Simulation summary

- nickel disilicide (space group Fm-3m, #225), B_Si center: DFT-PBEsol (remark: not checked against measurements) isotropic principal value of the elastic dipole (positive if it expands the crystal) -8.3 eV
- Al (space group Fm-3m), W on Al's site: DFT-r2SCAN (remark: the same calculation in PBEsol missed its lab check) isotropic principal value of the elastic dipole (positive if it expands the crystal) -1.7 eV
- gallium(III) arsenide, Al_i center, in the lowest form on its migration path: DFT-r2SCAN (remark: this method missed its lab check) isotropic principal value of the elastic dipole (positive if it expands the crystal) (charge +3, Fermi level at the valence band top) 11.8 eV
- silicon, Zn_Si center, in its lowest form at each charge: DD-r2SCAN isotropic principal value of the elastic dipole (positive if it expands the crystal) (charge -2, Fermi level at the valence band top) 0.8 eV
- germanium, F_i center, in the lowest form on its migration path: DFT-r2SCAN (remark: this method missed its lab check) isotropic principal value of the elastic dipole (positive if it expands the crystal) (charge -1, Fermi level at the valence band top) 2.8 eV
- zinc blende Si0.5Ge0.5 (space group F-43m, #216), Ga_Si center, an ordered alloy, in its lowest form at each charge: DFT-HSE06 (remark: not checked against measurements) isotropic principal value of the elastic dipole (positive if it expands the crystal) (charge -1, Fermi level at the valence band top) 1.9 eV
- cubic zinc(II) sulfide, Cu_i center, in the lowest form on its migration path: DFT-HSE06 (remark: not checked against measurements) isotropic principal value of the elastic dipole (positive if it expands the crystal) (charge +1, Fermi level at the valence band top) 5.7 eV
- B2 nickel monoaluminide (space group Pm-3m, #221), vanadium-for-nickel substitution: DFT-r2SCAN (remark: not checked against measurements) isotropic principal value of the elastic dipole (positive if it expands the crystal) 7.3 eV
- elemental silver, Cr_Ag center: DFT-r2SCAN (remark: the same calculation in PBEsol missed its lab check) isotropic principal value of the elastic dipole (positive if it expands the crystal) -0.4 eV
- magnesia, Pt_Mg center, in its lowest form at each charge: DFT-HSE06 (remark: the supercell may bias an open shell's anisotropy; not checked against measurements) isotropic principal value of the elastic dipole (positive if it expands the crystal) (charge 0) 7.7 eV
- Nb (space group Im-3m), Cu on Nb's site: DFT-r2SCAN (remark: the same calculation in PBEsol missed its lab check) isotropic principal value of the elastic dipole (positive if it expands the crystal) -6.5 eV
- tungsten, Mg_W center: RPBE (remark: the same calculation in PBEsol missed its lab check) isotropic principal value of the elastic dipole (positive if it expands the crystal) 1.1 eV
- B2 ruthenium aluminide, Rh_Ru center: RPBE (remark: not checked against measurements) isotropic principal value of the elastic dipole (positive if it expands the crystal) -0.2 eV
- platinum, Pd_Pt center: RPBE (remark: the same calculation in PBEsol missed its lab check) isotropic principal value of the elastic dipole (positive if it expands the crystal) -0.6 eV
- bcc tantalum metal, Au_Ta center: DFT-PBEsol (remark: this method missed its lab check) isotropic principal value of the elastic dipole (positive if it expands the crystal) -2.1 eV
- cubic boron arsenide, V_As center, in its lowest form at each charge: DD-r2SCAN (remark: the same atoms are lower as another defect; not checked against measurements) isotropic principal value of the elastic dipole (positive if it expands the crystal) (charge +1, Fermi level at the valence band top) -1.1 eV